{"compound": "a-SiO₂ slab with 4.1 surface OH per nm²", "system": "MoOCl4 adsorbed on a full inhibitor layer of (dimethylamino)trimethylsilane (bound by SiMe3(NMe2) + H* → SiC3H9* + C2H7N; 2.8 per nm²), less one molecule per cell,, supercell area of 1.45 nm²", "method": "transition-state theory on rev-vdW-DF2//r2SCAN+rVV10", "remark": "not checked against measurements; one patch of a glass that a learned potential made; the slab has a lower form; with estimated vibrations", "log10 of the rate constant for non-dissociative desorption in s⁻¹ at 250 °C": 12.8}
{"compound": "dimerized Si(100)-(2×1) surface saturated with one H atom per dimer atom", "system": "tricarbonyl(cycloheptatriene)molybdenum adsorbed, supercell area of 1.18 nm²", "method": "transition-state theory on HSE06-D3(BJ)//r2SCAN+rVV10", "remark": "not checked against measurements", "log10 of the rate constant for non-dissociative desorption in s⁻¹ at 150 °C": 10.9, "log10 of the rate constant for non-dissociative desorption in s⁻¹ at 250 °C": 12.3}
{"compound": "Ru(0001) (clean surface)", "system": "tetrakis(dimethylamido)hafnium adsorbed on a full inhibitor layer of butanal (bound by butanal → C4H7O* + ½ H2; 3.8 per nm²), supercell area of 1.57 nm²", "method": "transition-state theory on rev-vdW-DF2//r2SCAN+rVV10", "remark": "not checked against measurements; with estimated vibrations", "log10 of the rate constant for non-dissociative desorption in s⁻¹ at 150 °C": 12.8}
{"compound": "W(110) (clean surface)", "system": "(cyclopentadienyl)tris(dimethylamido)hafnium adsorbed on a full inhibitor layer of pyridine (bound by pyridine → C5H4N* + ½ H2; 4.7 per nm²), supercell area of 1.48 nm²", "method": "transition-state theory on r2SCAN+rVV10", "remark": "not checked against measurements; with estimated vibrations", "log10 of the rate constant for non-dissociative desorption in s⁻¹ at 150 °C": 12.0}
{"compound": "amorphous Al2O3 with 7.2 OH per nm²", "system": "full inhibitor layer of imidazole (bound by imidazole → imidazole*), 1.11 nm² cell, 1.8 molecules per nm²", "method": "transition-state theory on rev-vdW-DF2//r2SCAN+rVV10", "remark": "r2SCAN+rVV10 missed its lab check on layers' densities and losses; one more molecule would fit; one patch of a glass that a learned potential made; the slab has a lower form", "log10 of the rate constant for non-dissociative desorption in s⁻¹ at 150 °C": 7.9, "log10 of the rate constant for non-dissociative desorption in s⁻¹ at 250 °C": 9.7, "log10 of the rate constant for non-dissociative desorption in s⁻¹ at 350 °C": 10.9, "log10 of the rate constant for non-dissociative desorption in s⁻¹ at 450 °C": 11.7}
{"compound": "Cu(111) (clean surface)", "system": "bis(ethylcyclopentadienyl)ruthenium adsorbed on a full inhibitor layer of iodoethane (bound by EtI → C2H5* + I*; 2.7 per nm²), supercell area of 1.48 nm²", "method": "transition-state theory on rev-vdW-DF2//r2SCAN+rVV10", "remark": "not checked against measurements; with estimated vibrations", "log10 of the rate constant for non-dissociative desorption in s⁻¹ at 150 °C": 11.9}
{"compound": "bare TiN(100) slab", "system": "tricarbonyl(trimethylenemethane)ruthenium adsorbed on a full inhibitor layer of aniline (bound by aniline → C6H6N* + ½ H2; 4.5 per nm²), supercell area of 1.78 nm²", "method": "transition-state theory on optB88-vdW//r2SCAN+rVV10", "remark": "not checked against measurements; its electronic state is in doubt; with estimated vibrations", "log10 of the rate constant for non-dissociative desorption in s⁻¹ at 150 °C": 12.5}
{"compound": "a-HfO₂ slab with 6.7 surface OH per nm²", "system": "(cyclopentadienyl)tris(dimethylamido)hafnium adsorbed on a full inhibitor layer of acetylacetone (enol) (bound by Hacac + OH* → C5H7O2* + H2O; 3.3 per nm²), less one molecule per cell,, supercell area of 1.19 nm²", "method": "transition-state theory on rev-vdW-DF2//r2SCAN+rVV10", "remark": "not checked against measurements; one patch of a glass that a learned potential made; with estimated vibrations", "log10 of the rate constant for non-dissociative desorption in s⁻¹ at 150 °C": 12.8}